Formula, System, Method, Remark, "Infrared intensity (per cell, summed over both in-plane directions) [km/mol]"
amorphous Ta₂O₅ surface model (OH coverage = 4.7 nm⁻²), "band of the bend of OH bonded to Ta (the 3rd highest in wavenumber of 3 such; one mode per cell), 1.3 nm² cell", PBEsol, "not checked against measurements; one small patch, and a learned potential made the glass; less sure, as it couples to atoms that were held; rough, from few k-points", 310